{"compound": "GaAlNSb", "space_group": "P3m1", "method": "SevenNet-l3i5 (machine-learned potential)", "formation energy [eV per atom]": -0.3}